BeNa2Si2O6 [Fdd2, no. 43] | r2SCAN shifted to the HSE06 gap | index of refraction for a-polarized light (589 nm) 1.55 | refractive index along the b axis at 589 nm 1.55 | refractive index nc at 589 nm 1.54; vs measured: refractive index 1.549 (chkalovite, at 589 nm, single listed index)
Cu8Au4In intermetallic [Pmm2, no. 25] | r2SCAN | density of states at the Fermi energy including spin-orbit interaction 0.31 per eV per atom
Mg3ZnSn3 intermetallic [Cmmm, no. 65] | r2SCAN | (ρλ)_max (worst transport axis) 12.7 ×10⁻¹⁶ Ω m²
Tl2VCl5F [I4mm] | r2SCAN+U+rVV10 | me* 5.00 m₀
cesium yttrium neptunium selenide (Cs3Y3NpSe8) [R-3m, no. 166], 237Np Mössbauer effect | r2SCAN+rVV10 | δIS (Np, rel. to NpAl2) -1 mm/s
scheelite-type Mo2CeNaO8 [I-4, no. 82] | r2SCAN+U shifted to the HSE06 gap | long-wavelength refractive index 2.03 | optical permittivity ε_opt 4.12 | index of refraction at 589 nm 2.08 | long-wavelength birefringence 0.047 | optical anisotropy Δn (589 nm) 0.048 | Abbe number (νd) 25
Dy2Au2Sn intermetallic [P42/mnm, no. 136] | r2SCAN (remark: 4f levels left out) | calculated SOC-corrected band gap 0.00 eV
magnesium vanadium oxide (MgV4O10) [P-1, no. 2] | r2SCAN+U | K/μ 1.41 | vl 6.31 km/s | transverse speed of sound 3.81 km/s | vm 4.21 km/s | Debye temperature θD 545 K | κph,min 1.5 W/(m·K)
copper aluminum chromium oxide (Cu2AlCrO4) [P-3m1, no. 164] | r2SCAN+U | largest local spin moment inside an integration sphere 2.40 Bohr magnetons
La2Ir2Au [Immm] | r2SCAN | per-atom electron population of the occupied La(5d) states 2.1 | La 5d-band center vs. EF (occupied states) -2.98 eV | per-atom electron population of the occupied La(4f) states 0.2 | La 4f-band center vs. EF (occupied states) -2.26 eV | per-atom electron population of the occupied Ir(5d) states 8.0 | Ir 5d-band center vs. EF (occupied states) -2.55 eV
barium zinc molybdenum oxide (Ba2ZnMoO6) [Fm-3m, no. 225] | r2SCAN | me* 1.60 m₀
GdPuMn2As2O2 [P4mm] | r2SCAN | As 4p contribution to N(EF) in states per eV per As atom 0.009 | O 2p contribution to N(EF) in states per eV per O atom 0.029